[DFT (LDA)] intermetallic InGaBi2 (P-4m2) (remark: doubtful: it includes the strain energy of another functional's geometry): enthalpy of formation = 0.04 eV per atom
[PET-OMat-S (machine-learned potential)] intermetallic PtCuAl2 (P4/mmm): enthalpy of formation = -0.59 eV per atom
[DFT-r2SCAN] KSnAs (P63mc): enthalpy of formation = -0.50 eV per atom
[DFT-PBEsol] gold iron manganese oxide AuFeMn2O6 (R3): enthalpy of formation = -1.19 eV per atom
[rSCAN] AsBrW (P-6m2) (remark: doubtful: it includes the strain energy of another functional's geometry): enthalpy of formation = 0.22 eV per atom
[DFT-PBE] KBiZrTiO6 (Cm): enthalpy of formation = -2.49 eV per atom
[MACE-MPA-0 (machine-learned potential)] magnesium metastannate (R-3), R-3-ordered, unlike-pair fraction 38%: enthalpy of formation = -2.18 eV per atom
[RPBE] GeO4Ti (Pmn2_1) (remark: doubtful: it includes the strain energy of another functional's geometry): enthalpy of formation = -2.10 eV per atom